First-principles data

1. (10-10) 180° domain wall decorated with an aluminum vacancy in wurtzite AlN, IDB* zigzag wall, q = -3, 185 Å² of wall per defect, wall kept planar as it moves: PBEsol on r2SCAN+rVV10 geometries (remark: not checked against measurements; uncorrected for its images' field, which can attract the wall) E<sub>b</sub> (wall step through the defect, easier direction) 3.766 eV, domain-wall step barrier through the defect, harder direction 4.754 eV, maximum cumulative energy rise as the domain wall passes the defect, easier direction 6.279 eV, overall energy barrier for the domain wall to pass the defect, harder direction 6.280 eV